Bi2HgO4 (P21/c)
functional: r2SCAN+rVV10
volumetric mass density: 9.20 g/cm³
E_coh: 3.50 eV atom⁻¹

Rh2CuGa4 (R3m), treated as non-magnetic
functional: r2SCAN
mean atomic volume: 14.7 Å3/atom